Calculated properties

Q: What does r²SCAN give for Hf4N3O [Cmmm, orthorhombic]?
A: The atomic volume is 11.7 Å³/atom.

Task: estimate the PBEsol result for Pb4Ge2SeTe5 [P3m1, trigonal].
Answer: atomic volume 29.9 Å³/atom